crystal & case & theory & remark & conduction band minimum below the vacuum level [eV] & lab value \\
\hline
(110) cubic boron nitride surface & t_film = 5.1 Å & revTPSS & - & 3.92 & BN (cubic, F-43m): electron affinity = -0.3 eV \\
Bi1 Sb1 Te3 & Mn dopant on a Bi site (MnBi) in a sheet, 1/4 substitution & HSEsol & doubtful & 5.00 & - \\